Computed values

MACE-MPA-0 (machine-learned potential) predicts that Al₂GaPdLa (Imm2) (remark: without LO-TO splitting) has a maximum zone-center phonon frequency (no LO-TO splitting) of 300 cm-1.
DFT-r2SCAN predicts that ordered CdS₀.₈Te₀.₂ (I4̄) (remark: without LO-TO splitting) has a maximum zone-center phonon frequency (no LO-TO splitting) of 283 cm-1.
PET-OMat-S (machine-learned potential) gives CaMg2P2 (P-3m1) (-3.6% uniaxial strain along [0001], other dimensions held) (remark: without LO-TO splitting) a maximum zone-center phonon frequency (no LO-TO splitting) of 324 cm-1.
DFT (LDA) gives InPd₂Zn (P4/mmm) (remark: without LO-TO splitting) a maximum zone-center phonon frequency (no LO-TO splitting) of 217 cm-1.
DFT-r2SCAN gives AuCd-type PtNb (remark: without LO-TO splitting) a maximum zone-center phonon frequency (no LO-TO splitting) of 208 cm-1.
DFT-PBEsol predicts that InLi₂LaO₄ (P3̄m1) (remark: without LO-TO splitting) has a maximum zone-center phonon frequency (no LO-TO splitting) of 868 cm-1.
PET-OMat-S (machine-learned potential) predicts that Cu₂MgGeTe₄ (I4̄2m) (at 4 GPa) (remark: without LO-TO splitting) has a maximum zone-center phonon frequency (no LO-TO splitting) of 283 cm-1.
PET-OMAD-S+D3(BJ) (machine-learned potential) predicts that IrKS₂ (R3m) (+1.5% [0001] uniaxial strain) (remark: without LO-TO splitting) has a maximum zone-center phonon frequency (no LO-TO splitting) of 354 cm-1.
DFT-HSE06 predicts that Pt3Al (Pm-3m) (+1.6% biaxial strain in the (110) plane) (remark: without LO-TO splitting) has a maximum zone-center phonon frequency (no LO-TO splitting) of 211 cm-1.
DFT-PBEsol gives GeSn2SiO8 (Cmm2) (remark: without LO-TO splitting) a maximum zone-center phonon frequency (no LO-TO splitting) of 810 cm-1.
DFT-r2SCAN gives Ta₅Ti (C2/m) (remark: without LO-TO splitting) a maximum zone-center phonon frequency (no LO-TO splitting) of 188 cm-1.
MACE-MPA-0 (machine-learned potential) gives Al₂GaIn₃As₆ (P3m1) (remark: without LO-TO splitting) a maximum zone-center phonon frequency (no LO-TO splitting) of 337 cm-1.
DFT-PBEsol gives ZnPt₃CaSr (R3m) (remark: without LO-TO splitting) a maximum zone-center phonon frequency (no LO-TO splitting) of 228 cm-1.
vdW-DF2 gives Ti₂YN₃ (P3̄m1) (remark: without LO-TO splitting) a maximum zone-center phonon frequency (no LO-TO splitting) of 520 cm-1.
SevenNet-0 (machine-learned potential) gives Al₂Co₂Ge (P3̄m1) (remark: without LO-TO splitting) a maximum zone-center phonon frequency (no LO-TO splitting) of 328 cm-1.
DFT-r2SCAN gives Ga3Al4Sb7 (R3m) (remark: without LO-TO splitting) a maximum zone-center phonon frequency (no LO-TO splitting) of 330 cm-1.
CHGNet 0.3.0 (machine-learned potential) predicts that Ag₃PS₄ (Pmn2₁) (+1% (001) biaxial strain) (remark: without LO-TO splitting) has a maximum zone-center phonon frequency (no LO-TO splitting) of 389 cm-1.
DFT-PBEsol gives InCd₂PN₄ (Pmn2₁) (lattice parameters set to Mg₂InPN₄ values) (remark: without LO-TO splitting) a maximum zone-center phonon frequency (no LO-TO splitting) of 1014 cm-1.
DFT-r2SCAN predicts that LuNaO₂ (P6₃/mmc) (remark: without LO-TO splitting) has a maximum zone-center phonon frequency (no LO-TO splitting) of 519 cm-1.
MACE-MPA-0 (machine-learned potential) predicts that CsGeSbI6 (P312) (at 1 GPa) (remark: without LO-TO splitting) has a maximum zone-center phonon frequency (no LO-TO splitting) of 165 cm-1.
DFT-PBEsol gives IrNiSi (P42/mmc) (remark: without LO-TO splitting) a maximum zone-center phonon frequency (no LO-TO splitting) of 451 cm-1.
DFT-PBEsol predicts that CuHf₄N₂S (P6̄m2) (remark: without LO-TO splitting) has a maximum zone-center phonon frequency (no LO-TO splitting) of 524 cm-1.
MACE-MPA-0 (machine-learned potential) predicts that PdZrGe (P6̄2m) (remark: without LO-TO splitting) has a maximum zone-center phonon frequency (no LO-TO splitting) of 220 cm-1.
PET-OMAD-S (machine-learned potential) gives W₄HfSc (F4̄3m) (remark: without LO-TO splitting) a maximum zone-center phonon frequency (no LO-TO splitting) of 269 cm-1.
DFT-PBEsol predicts that AlB₂P₂As (Imm2) (-0.5% (100) biaxial strain) (remark: without LO-TO splitting) has a maximum zone-center phonon frequency (no LO-TO splitting) of 709 cm-1.
DFT-r2SCAN gives Mo4W5 (P-3m1) (+1.5% shear strain between [1-100] and [0001]) (remark: without LO-TO splitting) a maximum zone-center phonon frequency (no LO-TO splitting) of 258 cm-1.
optPBE-vdW gives Se₂S (C2) (remark: doubtful: it relaxed to a cell whose proportions differ from the given one's by over 8%; without LO-TO splitting) a maximum zone-center phonon frequency (no LO-TO splitting) of 304 cm-1.
DFT-r2SCAN predicts that Ti2Pt2Ni2InAl (P-4m2) (at 9 GPa) (remark: without LO-TO splitting) has a maximum zone-center phonon frequency (no LO-TO splitting) of 354 cm-1.
PET-OMAD-S (machine-learned potential) predicts that HgSiS (Pmn21) (remark: without LO-TO splitting) has a maximum zone-center phonon frequency (no LO-TO splitting) of 357 cm-1.
DFT-PBEsol gives CaLi₂Br₄ (C2/m) (remark: without LO-TO splitting) a maximum zone-center phonon frequency (no LO-TO splitting) of 353 cm-1.
GFN1-xTB (tight binding) predicts that Al₇P₂As₃Sb₂ (R3m) (remark: without LO-TO splitting) has a maximum zone-center phonon frequency (no LO-TO splitting) of 461 cm-1.
DFT-PBEsol gives Na3TeO4Cl (P-43m) (remark: without LO-TO splitting) a maximum zone-center phonon frequency (no LO-TO splitting) of 763 cm-1.